Calculations on the reaction In-O + H2S → In-SH + H-O of one molecule with one In-O bond in InGaZnO4 (amorphous) (reaction at one typical 2.12 Å bond, where the attacked In has 5 O ligands and the departing O binds 4 In at 90°, 99° and 117° to that bond) with transition-state theory on r2SCAN+rVV10 (remark: not checked against measurements; a learned potential made the glass; other bonds change too; may be several orders of magnitude too high; the search is unsure in glasses with a metal; includes the molecule's move from another atom, where it may react more easily; the attacked bond doesn't fully break; no tunnelling or back reaction) yield a log₁₀ k (k in s⁻¹, from the reactant complex, 25 °C) of 5.3.
With RPBE + harmonic transition-state theory on rescaled rev-vdW-DF2 geometries and vibrations, we obtain for outdiffusion of atomic oxygen at the silicon/titanium-terminated TiSi(210) surface (axes b < c < a, 1.0 O atoms/nm², from its most stable site up to 2.15 Å deep to that on the surface) (remark: not checked against measurements; a host atom moved far off its site) a log₁₀ rate constant (s⁻¹) at 200 °C of 7.8, a log₁₀ rate constant (s⁻¹) at 300 °C of 8.6 and a log₁₀ rate constant (s⁻¹) at 400 °C of 9.3.
Calculations on inward diffusion of F at the stepped Ir(211) surface (the most weakly bound atom of an adsorbed layer of 9.6 F atoms/nm² (7 per cell), with the others left on the surface, from its most stable site up to 2.15 Å deep to that 2.15 to 4.3 Å deep) with rev-vdW-DF2 + harmonic transition-state theory (remark: not checked against measurements; metastable, as a structure with a displaced host atom lies over 1 eV lower; a lower minimum on the outer side makes the barrier from there higher; the saddle leads to a state with a displaced host atom) yield a log₁₀ rate constant (s⁻¹) at 200 °C of 3.8, a log₁₀ rate constant (s⁻¹) at 300 °C of 5.4 and a log₁₀ rate constant (s⁻¹) at 400 °C of 6.6.
With rev-vdW-DF2 + harmonic transition-state theory, we obtain for inward O diffusion at the tetragonal MoSi2(110) surface with Mo/Si termination (1.9 × 10¹⁴ O atoms/cm², from the preferred adsorption site to the preferred site up to 2.15 Å below the surface) (remark: not checked against measurements) a log₁₀ rate constant (s⁻¹) at 200 °C of -9.9, a log₁₀ rate constant (s⁻¹) at 300 °C of -5.9 and a log₁₀ rate constant (s⁻¹) at 400 °C of -3.1.
With transition-state theory on r2SCAN+rVV10, we obtain for the reaction Si-C + HBr → Si-Br + H-C of one molecule with one Si-C bond in amorphous organosilica (SiCOH) with a quarter of its siloxane linkages replaced by Si-CH2-Si (represented by Si32C16O48H32) (a single typical 1.85 Å bond between the attacked Si (bound to 2 O, 2 C) and the leaving C (bound to 2 H, 2 Si, angles to the bond 110°, 110°, 111°)) (remark: not checked against measurements; the glass is a bond-switching model; may be several orders of magnitude too high; no tunnelling or back reaction) a log₁₀ k (k in s⁻¹, from the reactant complex, 25 °C) of -21.3 and a log10 of the reaction rate per bond in s⁻¹ at 25 °C, in equilibrium with the gas at 1 bar of -21.3.
Calculations on outward diffusion of N at the Al-terminated NiAl(100) surface (1.5 N atoms/nm², from its most stable site 2.15 to 4.3 Å deep to that up to 2.15 Å deep) with rev-vdW-DF2 + harmonic transition-state theory (remark: not checked against measurements; run without spin, though it may be magnetic) yield a log₁₀ rate constant (s⁻¹) at 200 °C of 8.9, a log₁₀ rate constant (s⁻¹) at 300 °C of 9.6 and a log₁₀ rate constant (s⁻¹) at 400 °C of 10.1.
With transition-state theory on r2SCAN+rVV10, we obtain for the reaction Si-O + H2 → Si-H + H-O of one molecule with one Si-O bond in densified amorphous SiO2 (at one 1.63 Å bond picked as typical, with the attacked Si bonded to 4 O, and the leaving O to 2 Si at an angle of 131° to the bond) (remark: not checked against measurements; the glass is a bond-switching model; may be several orders of magnitude too high; a higher saddle may lie on the way; no tunnelling or back reaction) a log₁₀ k (k in s⁻¹, from the reactant complex, 25 °C) of -33.4 and a log10 of the reaction rate per bond in s⁻¹ at 25 °C, in equilibrium with the gas at 1 bar of -39.6.
Calculations on outward diffusion of N at the ferromagnetic Co(0001) surface (the most weakly bound atom of an adsorbed layer of 10.5 N atoms/nm² (5 per cell), with the others left on the surface, from its most stable site up to 2.15 Å deep to that on the surface) with rev-vdW-DF2 + harmonic transition-state theory (remark: not checked against measurements; metastable, as a structure with another adatom moved lies lower; a lower route may have been missed) yield a log₁₀ rate constant (s⁻¹) at 200 °C of 0.4, a log₁₀ rate constant (s⁻¹) at 300 °C of 2.6 and a log₁₀ rate constant (s⁻¹) at 400 °C of 4.1.